| Crystal | System | Theory | Remark | Result |
|---|---|---|---|---|
| bare Pt(111) | ordered monolayer of the sulfonic acid C4H10O3S (R-SO3H → RSO3* + ½ H2, R = butyl) | r2SCAN+rVV10 on rev-vdW-DF2 geometries | not checked against measurements; a small difference, which magnifies errors; at one density or more, includes a rearrangement of the surface | grafting energy per additional molecule between grafting densities of 3.75 and 4.28 nm⁻² (negative = favourable) -2.0 eV; grafting energy per additional molecule between grafting densities of 4.28 and 5.00 nm⁻² (negative = favourable) -0.4 eV |
| unmodified RuO$_{2}$ (110) surface | ordered monolayer of the phosphonic acid C18H39O3P (R-PO(OH)2 → RPO3H* + H*, R = octadecyl, H* on a surface anion) | optB88-vdW on rev-vdW-DF2 geometries | not checked against measurements; r2SCAN+rVV10's magnetism here may be an artefact; a small difference, which magnifies errors; at one density or more, a proton has passed between the heads, so the equation gives their average form; at one density or more, without spin, though the layer may be magnetic | grafting energy per additional molecule between grafting densities of 2.55 and 3.40 nm⁻² (negative = favourable) -3.7 eV |